Calculated properties

r²SCAN gives Ti3TaGa2C2 in P3m1, no. 156 a free-carrier plasma energy without interband screening of 3.18 eV, a lowest principal unscreened plasma frequency of 2.54 eV, a lowest plasmon excitation energy of 17.20 eV, a percentage of solar radiation absorbed by an opaque slab of 48 %, a light transmittance τ_v of a 10 nm layer of 24 % and a hyperbolic window width of 0.00 eV.